PBE predicts that K3BiS4 (potassium bismuth sulfide) [I-43m] has a formation energy of -0.8 eV per atom. r2SCAN+U gives CeFeO3 (cerium iron oxide) [Pnma] a formation energy of -2.8 eV per atom. r2SCAN+rVV10 gives RbMoI6 (rubidium molybdenum iodide) [P2_1/m] a formation energy of -0.6 eV per atom. PBE gives Rh2Ga [Cmmm] a formation energy of -0.3 eV per atom. r2SCAN+U predicts that Rb2AlCrF6 (rubidium aluminum chromium fluoride) [Fm-3m] has a formation energy of -3.1 eV per atom. r2SCAN gives neptunium diarsenide [P4/nmm] a formation energy of -0.9 eV per atom. r2SCAN gives ThOs4B4 [P42/n] a formation energy of -0.5 eV per atom. r2SCAN predicts that magnesium ferrite [R3m] has a formation energy of -2.0 eV per atom. Experimentally, MgFe2O4 (magnesioferrite, Fd-3m) has a formation enthalpy of -1441.5 kJ/mol, or -2.1343 eV/atom (298.15 K). r2SCAN+rVV10 gives BHS2 [P2_1/c] (without spin polarization) a formation energy of -0.4 eV per atom. r2SCAN predicts that Er2NiSb2 (erbium nickel antimonide) [R3m] has a formation energy of -1.1 eV per atom. r2SCAN+U gives CsNi3F12 (cesium nickel fluoride) [P-3] a formation energy of -1.8 eV per atom. r2SCAN predicts that Ba4Cr3Ni5As8 (barium chromium nickel arsenide) [C2] has a formation energy of -0.8 eV per atom. r2SCAN predicts that Ag2AuIn4Sn2 intermetallic [P-3m1] has a formation energy of -0.1 eV per atom. r2SCAN predicts that KCuMnS2 (potassium copper manganese sulfide) [P4_2/mmc] has a formation energy of -1.0 eV per atom. r2SCAN gives β-zirconium monosilicide a formation energy of -1.0 eV per atom. As measured, ZrSi (phase not stated) has a formation enthalpy of -154.9 kJ/mol, or -0.8027 eV/atom. r2SCAN gives Hf2Ta5Co6 intermetallic [R-3m] a formation energy of -0.2 eV per atom.